{"formula": "eta2-AlCu", "case": "[001] axis strained by +4.5%, remaining dimensions unchanged", "xc": "DFT-PBE", "calculated band gap [eV]": 0.0, "experimental value": "unstrained AlCu (C2/m): band gap = 0 eV (metallic, no gap)"}